{"compound": "amorphous HfO2 with 6.7 OH per nm²", "system": "methoxo(methyl)bis(methylcyclopentadienyl)hafnium adsorbed on a full inhibitor layer of ethanol (bound by EtOH + OH* → C2H5O* + H2O; 5.9 per nm²), less one molecule per cell,, 1.19 nm² cell", "method": "rev-vdW-DF2//r2SCAN+rVV10", "remark": "not checked against measurements; one patch of a glass that a learned potential made", "molecular ΔE_ads (negative for binding) [eV]": -0.81}